DFT results

formula  space group  method  volume [Å³ per atom]
Na2LiGaF6  Fm-3m  SevenNet-0 (machine-learned potential)  12.0